1. amorphous In-Zn oxide (In:Zn = 5:1), In atom (bonded to 6 O; 2.34 Å from the defect) at an O vacancy (charge +2; the missing O was bonded to 4 In; nearest metals In at 2.3 Å, In at 2.7 Å, In at 2.7 Å, In at 2.8 Å and In at 3.4 Å): r²SCAN (remark: such values missed their lab check, which had only other elements; a learned potential made the glass) ¹¹⁵In quadrupolar coupling constant C_Q 163 MHz, η_Q 0.84
2. Co diffusion along the coincidence interface of Ru(0001) with Si-terminated 3C-SiC(111), near-coincidence 4:3 cell, rotated through 30°, SiC layer under 1.4% and 1.4% in-plane strain: r²SCAN (remark: this method missed its lab check; an idealized interface) migration energy of the substitutional cobalt–ruthenium vacancy complex along [2-1-10] 1.70 eV, migration energy of the substitutional cobalt–ruthenium vacancy complex along [01-10] 1.70 eV, E_m of the Co interstitial/interstitialcy along [2-1-10] 1.06 eV, E_m of the Co interstitial/interstitialcy along [01-10] 1.06 eV
3. diamond(100)(2×1) with each dimer atom capped by one F, etch step (*C)2(*CF)CF + F(g) → (*C)2CF2 + *CF• (F• breaking the C-C dimer bond), 1.01 nm² surface cell: r2SCAN+rVV10 q_Bader(F, reacting atom) at the TS -0.44 e
4. bare monoclinic-phase HfO2 (-111) substrate, Cl atom (bonded to 2 Hf of the surface) of reacted GeCl4 (split into Cl3Ge (on Hf and O) and Cl (on Hf)), at a coverage of 0.76/nm²: r2SCAN ΔSCF on r2SCAN+rVV10 geometries (remark: its lab check passed, but had no case like this; other products may be lower) Cl 2p3/2 binding energy (referenced to the vacuum level of the adsorbate-free surface, calibrated to one measured line) 203.51 eV
5. second intermediate in the aqueous cleavage of the Si-N bond of Si(NHSiH3)F2-NHSiH3 (a cluster model of silicon nitride) by HO2⁻ (keeping its O-O bond), 3 further explicit waters, etchant at 1 mol/L, associative path; at this point: adduct: B3LYP-D4/C-PCM Si-N bond distance (bond to the leaving group) 1.951 angstrom, new Si–O bond length 1.692 angstrom, angle subtended at the central atom by the added group and the leaving group 91 degrees
6. amorphous multicomponent oxide with In, Ga and Zn cations in a mole ratio of 1:4:1, O atom (bonded to 1 In and 2 Ga; 2.61 Å from the defect) at an O vacancy holding one H (charge -1; as H on metal; the missing O was bonded to 1 In and 2 Ga; nearest metals In at 1.8 Å, Ga at 1.8 Å, Ga at 2.4 Å, Ga at 3.2 Å and Ga at 3.3 Å): r²SCAN (remark: such values missed their lab check; a learned potential made the glass; metals trap two of the electrons, and in HSE06 such forms are almost never as stable as charge +1) ¹⁷O quadrupole coupling constant (C_Q) 5.00 MHz, η_Q 0.73
7. HfSiO4 (space group I41/amd), N on O's site next to N on O's site, in its lowest form at each charge: HSE06 (remark: the pair may not be bound; not checked against measurements) E_f(strained) − E_f(unstrained) for q = -2 at E_F = E_VBM, hydrostatic ΔV/V_0 = -1.5% 154 meV, E_f(strained) − E_f(unstrained) for q = -2 at E_F = E_VBM, hydrostatic ΔV/V_0 = +1.5% -160 meV, strain-induced shift in formation energy under -2% in-plane biaxial strain on (001), q = -2, E_F = E_VBM 196 meV, strain-induced shift in formation energy under +2% in-plane biaxial strain on (001), q = -2, E_F = E_VBM -222 meV, change in defect formation energy at -1% strain under uniaxial stress along [100] for charge state -2, most favorable orientation, Fermi level at the VBM 45 meV, change in defect formation energy at +1% strain under uniaxial stress along [100] for charge state -2, most favorable orientation, Fermi level at the VBM -52 meV
8. gaseous MoCpH(CO), name: carbonyl(cyclopentadienyl)hydridomolybdenum: G0W0@ωB97X-D3(BJ)//ωB97X-D3(BJ) (remark: not checked against measurements) binding energy of occupied level 1 counted down from the HOMO, degenerate levels counted once 6.8 eV, binding energy of occupied level 2 counted down from the HOMO, degenerate levels counted once 7.1 eV, binding energy of occupied level 3 counted down from the HOMO, degenerate levels counted once 9.7 eV, binding energy of occupied level 4 counted down from the HOMO, degenerate levels counted once 10.2 eV, binding energy of occupied level 5 counted down from the HOMO, degenerate levels counted once 12.9 eV, binding energy of occupied level 6 counted down from the HOMO, degenerate levels counted once 13.5 eV
9. (Si, Ti):HfO2, antipolar orthorhombic Pbca, Si/(all cations) = 6.25%, Ti/(all cations) = 6.25%, zero pressure, one Hf28Si2Ti2O64 SQS: LDA (remark: not checked against measurements; the polar phase is strongly distorted) total energy difference with respect to the polar Pca2_1 polymorph 11.6 meV per formula unit
10. baddeleyite (zirconium oxide), Sc(Zr)-F(O) complex, charge +1, spin 1/2, on the O site with 3 Zr at a mean 2.09 Å, about C1 symmetry, nucleus: O with 3 Zr at 2.04 to 2.22 Å, 2.69 Å from the atom with the most spin: HSE06 ¹⁷O A-tensor eigenvalue of smallest magnitude -0.44 MHz, ¹⁷O HFC principal value A_ii (second largest in magnitude) -0.93 MHz, ¹⁷O principal hyperfine coupling constant (largest in magnitude) -33.7 MHz, core-polarization contribution to the ¹⁷O isotropic hyperfine coupling constant 9.31 MHz
11. in-layer B interstitial defect in free-standing ML 1T-PtSe2: r2SCAN+rVV10 (remark: not checked against measurements) binding energy of the free neutral atom to the sheet (positive if bound) 5.05 eV
12. N2H4* → NH2NH* + H* on Ir(111) already carrying 2.9 × 10¹⁴ PF3/cm², surface cell area 1.03 nm²: r2SCAN+rVV10//rev-vdW-DF2 (remark: the same calculation in rev-vdW-DF2 missed its lab check on clean surfaces' barriers) E_TS − E_IS, with the adsorbed reactant as initial state 0.83 eV, E_TS − E(separately adsorbed products) 1.12 eV, E_TS(covered) − E_TS(clean), both relative to the gas phase 0.08 eV
13. additional magnesium atom in an a-C:H matrix with 36 atomic percent hydrogen, charge state +1, E_F at midgap, averaged over the lowest-energy site of each cell: DD-PBE0 on r2SCAN geometries (remark: not checked against measurements; the glass is a bond-switching model; charge or spin leaves the guest in some cells) solution energy (atomic Mg reference) 0.35 eV
14. reaction CHC* → CH* + C* on Al/Cu-terminated η2-CuAl(001) (axes b < c < a): harmonic transition-state theory on r2SCAN+rVV10//rev-vdW-DF2 (remark: the same calculation in rev-vdW-DF2 missed its lab check on barriers; the surface itself rearranges) log10 k_fwd (s⁻¹) at 200 °C -7.2, log10 k_fwd (s⁻¹) at 300 °C -3.8, log10 k_fwd (s⁻¹) at 400 °C -1.5, log10 of the site-normalized backward rate constant in s⁻¹ at unit coverages, 300 °C -1.2
15. cobalt diffusion along the CSL heterointerface of Cu(111) and Al-terminated α-phase Al2O3(0001), near-coincidence 13:4 cell, rotated through 13.9°, Al2O3 layer under -4.2% and -4.2% in-plane strain: GGA-PBEsol (remark: the same calculation in r2SCAN missed its lab check; an idealized interface; the cell's two interfaces act on each other across the thin layer) substitutional Co energy relative to the most stable Co site there 0.00 eV, energy difference between the Co interstitial or interstitialcy and the most stable state of Co there 0.53 eV
16. dimerized Si(100) (2×1) with a single F chemisorbed on every dimer atom, one impact of a neutral 50 eV Ar atom, normal incidence, b(F) = 1.28 Å and b(Si) = 1.26 Å, with F 1.5 Å above the top and Si at it, T_s = 0 K, depth counted from the highest atom of the host, positive below: r2SCAN molecular dynamics (remark: one trajectory, not a mean) r(projectile–nearest atom) at t = 27.9 fs 1.96 angstrom, r(projectile–nearest atom) at t = 33.6 fs 1.57 angstrom, r(projectile–nearest atom) at t = 34.9 fs 1.55 angstrom, r(projectile–nearest atom) at t = 70.4 fs 2.37 angstrom, r(projectile–nearest atom) at t = 159 fs 2.80 angstrom, r(projectile–nearest atom) at t = 258 fs 2.54 angstrom
17. amorphous InZnO_x (In/Zn = 1/2), O atom (neighbours Zn at 1.92 Å (which has 4 O), In at 2.08 Å (4 O), In at 2.15 Å (5 O), Zn at 2.19 Å (5 O); 3.19 Å from the defect) at interstitial H (charge -1; as H on metal; nearest metals In at 1.8 Å, Zn at 1.9 Å, Zn at 2.1 Å, In at 2.9 Å and In at 2.9 Å): r²SCAN (remark: such values missed their lab check; a learned potential made the glass; usually not the lowest form at this charge; the sign means little, as η is near 1) ¹⁷O quadrupole coupling constant (C_Q) -1.51 MHz, η_Q 0.83
18. CH3CH2OH* dissociation to CH3CH2O* and H* on Rh(111) with 1.9 preadsorbed methylcyclopentadienyl groups per nm², surface cell area 1.57 nm²: RPBE//rev-vdW-DF2 (remark: not checked against measurements) reaction energy relative to isolated adsorbed species, without coadsorbate interactions 0.23 eV
19. antiferrodistortive strontium titanium oxide, Cr(Ti), charge +1, spin 1/2, about C1 symmetry, nucleus: Cr with 6 O at 1.75 to 2.11 Å, part of the defect and with the most spin: HSE06 (remark: transition-metal guests' couplings missed their lab check; some of the distortion may be the host's own; the orbital term is left out, and may be large) isotropic ⁵³Cr hyperfine coupling constant 28.3 MHz, anisotropic hyperfine constant b of ⁵³Cr (A∥ = a + 2b) 26.3 MHz
20. N on O's site near the interface of amorphous SiO2 on amorphous InGaZnO4, 2.5 Å into the amorphous InGaZnO4 from interface 1, at a site bonded to 1 Ga + 1 In + 1 Zn: HSE06 (remark: one site in one model; a metastable level; the glass itself may hold the carrier; a nearby site is lower; a lower state of another sort isn't counted; includes a wider rearrangement of the stack; not converged with the cell's size; an unsure charge correction; this method missed its lab check) (+4/+3) charge transition level above the a-InGaZnO4 VBM 1.88 eV, conduction band minimum of amorphous InGaZnO4 minus the (+4/+3) charge transition level 0.75 eV, (+4/+3) charge transition level above the a-SiO2 VBM 2.25 eV, conduction band minimum of amorphous SiO2 minus the (+4/+3) charge transition level 5.22 eV
21. the reaction CH3CH2OH* → CH3CHOH* + H* on Ru(0001) precovered with 1.3 dmpd per nm², 1.59 nm² cell, dmpd: 2,4-dimethylpentadienyl: optB88-vdW//rev-vdW-DF2 (remark: not checked against measurements) reaction energy relative to isolated adsorbed species, without coadsorbate interactions -0.02 eV
22. H interstitial near the HfO2/GaN(0001) interface, 1.3 Å from interface 1 into the amorphous HfO2 layer, Ga-polar GaN(0001) in contact with a-HfO2, +1 charge state bonded to 1 O, -1 charge state bonded to 2 Hf: TASK (remark: one site in one model; one charge is only metastable; the H stays a proton, with its electrons on the stack's own atoms; the same calculation in HSE06 missed its lab check) E_t − E_v (+1/0), GaN 4.04 eV
23. aqueous cleavage of the Si-O bond of Si(OSi(OH)3)(OH)2-OSi(OH)3 (a cluster model of SiO2) by HF2⁻, extra explicit waters: 3, etchant: 1 M, mechanism: associative: ωB97M-V/SMD//B3LYP-D4 (remark: this method missed its lab check) G_rel of the 1st intermediate (adduct, T = 25 °C, referenced to separated reactants) 14.0 kJ/mol
24. N atom transfer from adsorbed CH3N to the Al-terminated Ni2Al3(10-11) surface, leaving CH3*: optB88-vdW//rev-vdW-DF2 (remark: not checked against measurements) reaction energy relative to isolated adsorbed species, without coadsorbate interactions -1.22 eV
25. hydroxylated α-cristobalite SiO2(101) (single silanols, 4.9 OH/nm²), band of the Si-O stretch of O bonded to Hf and Si (mixed with the bend of OH bonded to Hf and Si; one mode per cell) at the reacting site after the step O-HfCl2(OH)* + H2O → O-HfCl(OH)2* + HCl (earlier: HfCl4 binds at O-H and loses Cl as HCl, then H2O replaces the grafted group's Cl with OH, releasing HCl), cell area 1.6 nm²: GGA-PBEsol (remark: not checked against measurements; the product may have lower forms) out-of-plane IR intensity per cell 2.9 km/mol
26. 4H-SiC(11-20) with an overlayer of SiO2, Si atom (bonded to 3 O at 1.61 to 1.63 Å and 1 Si at 2.49 Å; 1.4 Å from the defect's centre; 4.6 Å into the amorphous SiO2 from the interface) at an O vacancy (charge 0; 3.9 Å into the amorphous SiO2 from the interface) in a stack: HSE06 ΔSCF (remark: atoms' shifts narrowly missed their lab check; one small model of the interface; the frozen core made Si's shifts 12% too large in test molecules; includes this model's interface dipole) Si 2p XPS chemical shift from the mean binding energy in the defect-free 4H-SiC interior 1.86 eV
27. β-Si3N4(0001) with 6.0 NH2 and 6.0 NH per nm², band of the wag of NH2 bonded to Hf and Si (mixed with the twist of NH2 bonded to Hf and Si; the highest in wavenumber of 4 such; one mode per cell) at the reacting site after the step N-H* + HfI4 → N-HfI3* + HI, 1.5 nm² cell: r2SCAN+rVV10 (remark: the product may have lower forms) contribution of the assigned motion to the band 53 %
28. anatase TiO2(001) hydroxylated to 4.7 terminal OH groups/nm², N atom (in C6H16N, which has no bond to the surface; bonded to H and 3 C; donating an H bond to O) of reacted NEt3 (turned into C6H16N (with H from the slab, with no bond to the surface)), at a coverage of 0.78/nm²: HSE06 ΔSCF on r2SCAN+rVV10 geometries (remark: the real surface's full reconstruction is left out; other products may be lower) N 1s binding energy (referenced to the vacuum level of the adsorbate-free surface, calibrated to one measured line) 407.37 eV
29. 4H-carborundum (space group P63mc), Cl(C)-B(C) complex, 4H polytype, q = -1, S = 1/2, C(h)–C(k) pair, ≈C1 point group: HSE06 spin population summed over all B atoms 0.00 electrons, spin population summed over all C atoms 0.30 electrons, spin population summed over all Cl atoms 0.02 electrons, spin population summed over all Si atoms 0.68 electrons
30. oxygen vacancy near the a-La2O3/a-HfO2 interface, z = 0.5 Å into a-La2O3 (z = 0 at interface 1), bonding neighbors: 1 Hf, 3 La: HSE06 (remark: one site in one model; a lower structure may be missing; this method missed its lab check) Hubbard U of the defect level, U_eff, with q = +1 as the middle charge state 0.34 eV
31. BP (F-43m) with Sn on 3.12% of the B sites (1.3×10²¹ cm⁻³), periodic array of neutral dopants, at the undoped r2SCAN lattice, no spin-orbit coupling: TASK on r2SCAN geometries (remark: the same calculation in HSE06 missed its lab check) optical mass for the same number of electrons added to the frozen bands of the undoped host 0.387 m₀, unscreened plasma energy of the undoped host in the rigid-band approximation at the same electron concentration 2.19 eV
32. atomic H adsorbed on Al/Ni-terminated NiAl(110) precovered with 1.2 iPr-amd per nm², 1.64 nm² cell, iPr-amd: N,N'-diisopropylacetamidinate: rev-vdW-DF2 (remark: this method missed its lab check on clean surfaces) formation energy w.r.t. H2 gas -0.37 eV